V5O12 (P21/c) by r2SCAN+U => me* (13° from [001]) 2.9 m_e, me* at 13° from the (100) plane normal 6.0 m_e, effective electron mass in the b direction 6.3 m_e
RhLuF6 (Fm-3m) by r2SCAN meta-GGA => valence-band separation Ev1 − Ev2 0.00 eV
Ba2YRuO6 (Fm-3m) by r2SCAN+SOC => magnetic anisotropy constant K 0.10 MJ/m³, magnetic anisotropy ΔE 0.090 meV per magnetic atom
Sr(SCN)2 (C2/c) by r2SCAN meta-GGA => me* 2.20 m_e